Relaxed structures from a DFT study of Y at the Σ9 (221)[1-10] symmetric tilt grain boundary in bcc Mo

They can include metastable forms and reference structures, such as a clean host or a free molecule. Learned potentials proposed many of the starting structures, and made any amorphous part.

A periodic cell (Mo143Y), relaxed in r2SCAN with the first 21 atoms held:
144
Lattice="6.6838 6.6838 0 -6.6838 6.6838 0 0 0 25.7116" pbc="T T T"
Mo -2.228 5.874 0.525
Mo 2.228 5.874 0.525
Mo 0 12.558 0.525
Mo 0 4.36 0.55
Mo -2.228 11.044 0.55
Mo 2.228 11.044 0.55
Mo -2.228 2.847 0.97
Mo 2.228 2.847 0.97
Mo 0 9.531 0.97
Mo 0 1.44 1.784
Mo -2.228 8.124 1.784
Mo 2.228 8.124 1.784
Mo -2.228 5.255 23.908
Mo 2.228 5.255 23.908
Mo 0 11.939 23.908
Mo -4.456 6.87 24.622
Mo 0 6.87 24.622
Mo 4.456 6.87 24.622
Mo 0 1.664 24.924
Mo -2.228 8.348 24.924
Mo 2.228 8.348 24.924
Mo -4.455 6.583 2.269
Mo 0.001 6.583 2.267
Mo 4.457 6.583 2.269
Mo -2.229 5.009 2.829
Mo 2.228 5.006 2.827
Mo 0.001 11.693 2.829
Mo -0.001 3.563 3.249
Mo -2.227 10.246 3.249
Mo 2.227 10.247 3.249
Mo -4.455 8.75 3.8
Mo -0.002 8.752 3.795
Mo 4.459 8.752 3.795
Mo 0.002 0.588 4.359
Mo -2.229 7.271 4.358
Mo 2.227 7.274 4.351
Mo -4.456 5.764 4.865
Mo -0.003 5.761 4.865
Mo 4.46 5.762 4.865
Mo -2.23 4.266 5.376
Mo 2.228 4.259 5.371
Mo 0.002 10.95 5.376
Mo -0.002 2.77 5.911
Mo -2.225 9.453 5.912
Mo 2.228 9.466 5.887
Mo -4.456 7.965 6.435
Mo -0.007 7.966 6.421
Mo 4.462 7.966 6.42
Mo 2.228 6.453 6.933
Mo -2.235 6.457 6.963
Mo 0.007 13.142 6.963
Mo -4.455 4.974 7.502
Mo -0.011 4.969 7.48
Mo 4.47 4.968 7.481
Mo -2.223 3.479 8.024
Mo 2.229 3.461 8.004
Mo -0.004 10.163 8.025
Mo 2.229 8.699 8.435
Mo -0.005 1.997 8.516
Mo -2.222 8.681 8.516
Mo -0.042 7.148 9.044
Mo 4.498 7.148 9.046
Mo -4.456 7.153 9.07
Mo 2.229 5.606 9.501
Mo -2.23 5.691 9.606
Mo 0.003 12.374 9.607
Mo -0.026 4.199 10.193
Mo 2.229 10.835 10.203
Mo -2.2 10.882 10.193
Mo 2.228 2.73 10.605
Mo -2.258 2.666 10.656
Mo 2.226 7.747 10.661
Mo 0.03 9.349 10.658
Mo 0.014 1.313 10.984
Mo -2.242 7.996 10.984
Mo -4.454 6.414 11.828
Mo 2.229 4.921 12.035
Mo -2.262 4.91 12.089
Mo -0.063 6.287 12.103
Mo 4.525 6.29 12.101
Mo 0.039 11.598 12.09
Y 2.234 8.013 13.084
Mo 0.03 0.927 13.357
Mo 2.232 2.424 13.439
Mo -2.248 7.609 13.356
Mo -2.035 2.572 13.537
Mo -0.183 9.254 13.539
Mo 0.017 3.974 13.913
Mo -2.238 10.658 13.912
Mo 2.229 10.859 14.013
Mo 2.231 5.469 14.583
Mo -2.198 5.442 14.664
Mo -0.028 12.126 14.664
Mo 0.031 6.906 15.13
Mo 4.429 6.907 15.13
Mo -4.453 6.898 15.179
Mo 0.029 1.75 15.722
Mo -2.254 8.434 15.721
Mo 2.229 8.458 15.739
Mo -2.209 3.213 16.149
Mo 2.229 3.232 16.104
Mo -0.016 9.896 16.149
Mo -4.455 4.694 16.705
Mo 0.007 4.688 16.688
Mo 4.452 4.688 16.688
Mo 2.229 6.147 17.219
Mo -2.213 6.159 17.246
Mo -0.013 12.843 17.246
Mo -4.454 7.639 17.771
Mo -0.003 7.643 17.754
Mo 4.46 7.644 17.754
Mo 0.011 2.446 18.268
Mo -2.238 9.131 18.268
Mo 2.228 9.118 18.26
Mo -2.224 3.918 18.797
Mo 2.229 3.924 18.79
Mo -0.003 10.602 18.797
Mo -4.456 5.392 19.314
Mo 0.004 5.396 19.315
Mo 4.452 5.396 19.314
Mo 2.228 6.877 19.84
Mo -0.001 0.194 19.855
Mo -2.226 6.878 19.856
Mo -4.455 8.353 20.377
Mo 0.001 8.352 20.366
Mo 4.457 8.352 20.365
Mo 0.002 3.155 20.887
Mo -2.229 9.839 20.887
Mo 2.228 9.837 20.89
Mo -2.227 4.622 21.397
Mo 2.228 4.623 21.397
Mo 0 11.306 21.396
Mo -4.457 6.113 21.948
Mo 0.003 6.112 21.949
Mo 4.453 6.113 21.948
Mo -0.002 0.898 22.458
Mo -2.226 7.581 22.458
Mo 2.228 7.582 22.455
Mo -2.227 2.371 23.027
Mo 2.229 2.371 23.024
Mo -0.001 9.056 23.027
Mo -0.001 3.847 23.501
Mo -2.229 10.531 23.501
Mo 2.227 10.529 23.5

A slab (Mo143Y), relaxed in r2SCAN with the first 21 atoms held:
144
Lattice="6.6838 6.6838 0 -6.6838 6.6838 0 0 0 37.46" pbc="T T F"
Mo -2.228 5.254 17.166
Mo 2.228 5.254 17.166
Mo 0 11.938 17.166
Mo -4.456 6.879 17.912
Mo 0 6.879 17.912
Mo 4.456 6.879 17.912
Mo 0 1.674 18.195
Mo -2.228 8.359 18.195
Mo 2.228 8.358 18.195
Mo 0 4.345 19.529
Mo -2.228 5.859 19.489
Mo 2.228 5.86 19.489
Mo -2.228 11.029 19.529
Mo 2.228 11.029 19.529
Mo 0 12.543 19.489
Mo -2.228 2.831 19.951
Mo 2.228 2.831 19.951
Mo 0 9.515 19.951
Mo 0 1.417 20.765
Mo -2.228 8.102 20.765
Mo 2.228 8.101 20.765
Mo 0 0.933 6.494
Mo -2.228 7.617 6.494
Mo 2.228 7.617 6.494
Mo -2.228 2.355 6.952
Mo 2.228 2.355 6.952
Mo 0 9.038 6.952
Mo 0 3.869 7.424
Mo -2.228 10.553 7.424
Mo 2.228 10.553 7.424
Mo -2.228 5.335 7.859
Mo 2.228 5.335 7.859
Mo 0 12.019 7.858
Mo -4.456 6.796 8.299
Mo 0 6.796 8.299
Mo 4.456 6.796 8.299
Mo 0 1.592 8.868
Mo -2.228 8.276 8.868
Mo 2.228 8.276 8.868
Mo -2.228 3.07 9.406
Mo 2.228 3.07 9.406
Mo 0 9.754 9.406
Mo -4.456 4.561 9.911
Mo 0 4.561 9.911
Mo 4.456 4.561 9.911
Mo -2.228 6.053 10.45
Mo 2.228 6.053 10.45
Mo 0 12.737 10.45
Mo -4.456 7.543 10.977
Mo 0 7.543 10.977
Mo 4.456 7.543 10.977
Mo 0 2.348 11.538
Mo -2.228 9.032 11.538
Mo 2.228 9.031 11.538
Mo -2.228 3.836 12.051
Mo 2.228 3.836 12.051
Mo 0 10.52 12.051
Mo -4.456 5.329 12.559
Mo 0 5.329 12.559
Mo 4.456 5.329 12.559
Mo 0 0.126 13.098
Mo -2.228 6.81 13.098
Mo 2.228 6.81 13.098
Mo -4.456 8.286 13.627
Mo 0 8.286 13.627
Mo 4.456 8.286 13.627
Mo 0 3.096 14.129
Mo -2.228 9.78 14.129
Mo 2.228 9.78 14.129
Mo -2.228 4.57 14.644
Mo 2.228 4.57 14.644
Mo 0 11.254 14.645
Mo -4.456 6.061 15.197
Mo 0 6.061 15.197
Mo 4.456 6.061 15.197
Mo 0 0.86 15.713
Mo -2.228 7.543 15.712
Mo 2.228 7.543 15.712
Mo -2.228 2.34 16.264
Mo 2.228 2.34 16.264
Mo 0 9.023 16.264
Mo 0 3.828 16.748
Mo -2.228 10.512 16.748
Mo 2.228 10.512 16.748
Mo -4.453 6.591 21.261
Mo 0 6.594 21.265
Mo 4.453 6.591 21.261
Mo -2.232 5.027 21.814
Mo 2.232 5.027 21.814
Mo 0 11.711 21.815
Mo 0 3.58 22.227
Mo -2.225 10.26 22.228
Mo 2.224 10.26 22.228
Mo -4.459 8.78 22.797
Mo 0 8.778 22.795
Mo 4.459 8.78 22.797
Mo 0 0.632 23.337
Mo -2.229 7.315 23.348
Mo 2.228 7.315 23.348
Mo 0 5.806 23.842
Mo -4.463 5.814 23.858
Mo 4.462 5.814 23.858
Mo -2.231 4.325 24.359
Mo 2.23 4.325 24.359
Mo -0.001 11.013 24.372
Mo -0.001 2.836 24.911
Mo -2.232 9.534 24.894
Mo 2.231 9.534 24.894
Mo -4.463 8.038 25.414
Mo -0.001 8.05 25.416
Mo 4.462 8.038 25.414
Mo -2.224 6.553 25.928
Mo 2.222 6.553 25.928
Mo -0.001 13.23 25.975
Mo -4.453 5.058 26.491
Mo -0.001 5.055 26.475
Mo 4.451 5.058 26.491
Mo -2.23 3.571 27.015
Mo 2.228 3.571 27.015
Mo -0.001 10.259 26.994
Mo -2.252 8.764 27.533
Mo 2.251 8.764 27.533
Mo -0.001 2.087 27.559
Mo -4.45 7.278 28.057
Mo -0.001 7.275 28.054
Mo 4.449 7.278 28.057
Mo -2.221 5.794 28.582
Mo 2.219 5.795 28.582
Mo -0.001 12.485 28.624
Mo -0.001 4.304 29.149
Mo -2.19 11.017 29.168
Mo 2.188 11.017 29.168
Mo -0.001 9.471 29.532
Mo -2.227 2.878 29.605
Mo 2.225 2.878 29.605
Mo -0.001 1.305 30.081
Mo -2.251 8.095 30.054
Mo 2.249 8.095 30.054
Mo -4.364 6.628 30.503
Mo -0.001 6.554 30.498
Mo 4.362 6.629 30.503
Mo -2.25 5.137 30.958
Mo 2.248 5.137 30.958
Y -0.002 11.569 31.557

A slab (Mo143Y), relaxed in r2SCAN with the first 21 atoms held:
144
Lattice="6.6838 6.6838 0 -6.6838 6.6838 0 0 0 37.46" pbc="T T F"
Mo -2.228 5.254 17.166
Mo 2.228 5.254 17.166
Mo 0 11.938 17.166
Mo -4.456 6.879 17.912
Mo 0 6.879 17.912
Mo 4.456 6.879 17.912
Mo 0 1.674 18.195
Mo -2.228 8.359 18.195
Mo 2.228 8.358 18.195
Mo 0 4.345 19.529
Mo -2.228 5.859 19.489
Mo 2.228 5.86 19.489
Mo -2.228 11.029 19.529
Mo 2.228 11.029 19.529
Mo 0 12.543 19.489
Mo -2.228 2.831 19.951
Mo 2.228 2.831 19.951
Mo 0 9.515 19.951
Mo 0 1.417 20.765
Mo -2.228 8.102 20.765
Mo 2.228 8.101 20.765
Mo 0.034 0.879 6.497
Mo -2.262 7.563 6.497
Mo 2.228 7.576 6.492
Y 2.228 10.736 6.683
Mo -2.114 2.238 6.921
Mo -0.114 8.922 6.921
Mo 2.228 2.321 6.968
Mo 0.01 3.846 7.404
Mo -2.238 10.529 7.404
Mo 2.228 5.307 7.86
Mo -2.125 5.374 7.906
Mo -0.103 12.058 7.906
Mo -0.008 6.775 8.316
Mo 4.464 6.775 8.316
Mo -4.456 6.772 8.383
Mo 2.228 8.286 8.833
Mo 0.015 1.591 8.898
Mo -2.243 8.275 8.898
Mo -2.26 3.066 9.365
Mo 2.228 3.074 9.421
Mo 0.032 9.75 9.365
Mo 0.02 4.543 9.929
Mo 4.436 4.543 9.929
Mo -4.456 4.56 9.904
Mo 2.228 6.059 10.443
Mo -2.217 6.043 10.473
Mo -0.011 12.726 10.473
Mo -4.456 7.54 10.993
Mo 0.001 7.546 10.979
Mo 4.455 7.546 10.979
Mo -0.01 2.346 11.533
Mo -2.218 9.03 11.533
Mo 2.228 9.031 11.524
Mo -2.226 3.83 12.042
Mo -0.002 10.513 12.042
Mo 2.228 3.823 12.065
Mo -4.456 5.315 12.543
Mo 0.01 5.322 12.562
Mo 4.446 5.322 12.562
Mo 0.001 0.118 13.1
Mo -2.229 6.802 13.1
Mo 2.228 6.81 13.093
Mo -4.456 8.279 13.625
Mo 0.002 8.283 13.625
Mo 4.454 8.283 13.625
Mo -0.005 3.093 14.134
Mo -2.223 9.777 14.134
Mo 2.228 9.779 14.122
Mo -2.231 4.568 14.639
Mo 0.003 11.252 14.639
Mo 2.228 4.567 14.651
Mo -4.456 6.063 15.207
Mo 0.001 6.061 15.199
Mo 4.455 6.061 15.199
Mo 0 0.858 15.713
Mo -2.228 7.542 15.713
Mo 2.228 7.543 15.71
Mo -2.229 2.34 16.269
Mo 2.228 2.341 16.27
Mo 0.002 9.024 16.269
Mo -0.003 3.828 16.748
Mo -2.225 10.512 16.748
Mo 2.228 10.511 16.747
Mo -4.456 6.591 21.269
Mo 0 6.59 21.269
Mo 4.456 6.59 21.269
Mo -2.228 5.025 21.812
Mo 2.228 5.025 21.813
Mo 0 11.709 21.813
Mo 0 3.573 22.23
Mo -2.228 10.257 22.23
Mo 2.228 10.257 22.231
Mo -4.456 8.777 22.796
Mo 0 8.777 22.796
Mo 4.456 8.777 22.796
Mo 0 0.628 23.349
Mo -2.228 7.312 23.349
Mo 2.228 7.312 23.349
Mo -4.456 5.809 23.847
Mo 0 5.809 23.847
Mo 4.456 5.81 23.847
Mo -2.227 4.324 24.363
Mo 2.228 4.324 24.363
Mo 0 11.008 24.363
Mo 0.001 2.847 24.899
Mo -2.228 9.531 24.899
Mo 2.228 9.531 24.899
Mo -4.456 8.04 25.413
Mo 0.001 8.04 25.414
Mo 4.456 8.04 25.414
Mo -2.228 6.548 25.931
Mo 2.228 6.548 25.931
Mo 0.001 13.232 25.931
Mo -4.455 5.059 26.486
Mo 0 5.059 26.486
Mo 4.456 5.059 26.486
Mo -2.227 3.568 27.018
Mo 2.228 3.568 27.018
Mo 0 10.252 27.018
Mo 0 2.08 27.55
Mo -2.228 8.764 27.55
Mo 2.228 8.764 27.551
Mo -4.455 7.269 28.061
Mo 0 7.269 28.061
Mo 4.456 7.269 28.061
Mo -2.227 5.793 28.597
Mo 2.228 5.793 28.597
Mo 0 12.477 28.597
Mo 0 4.311 29.167
Mo -2.228 10.995 29.167
Mo 2.228 10.995 29.167
Mo -2.227 2.854 29.606
Mo 2.228 2.854 29.606
Mo 0 9.537 29.606
Mo 0 1.386 30.042
Mo -2.227 8.07 30.042
Mo 2.228 8.07 30.042
Mo -4.455 6.559 30.512
Mo 0.001 6.559 30.512
Mo 4.456 6.559 30.512
Mo -2.227 5.132 30.969
Mo 2.228 5.132 30.969
Mo 0.001 11.816 30.969
